Computed values

V_O in TiN(001)/m-HfO2(010)/TiN(001) with 7.5 additional O/nm², 4.4 Å from the electrode's outer plane at interface 2, in the monoclinic HfO2, at a site bonded to 3 Hf, 9.4×10¹³ per cm²
functional: LAK
remark: one site in one model; only its sign was checked against measurements
ΔΦe, positive for increasing effective work function: -0.54 eV